Calculated properties

With optB88-vdW//rev-vdW-DF2, we obtain for the loss of one H atom from adsorbed HCN to the Rh(111) surface, leaving CN* and H* (remark: not checked against measurements) a ΔrE for separately adsorbed species of 0.05 eV.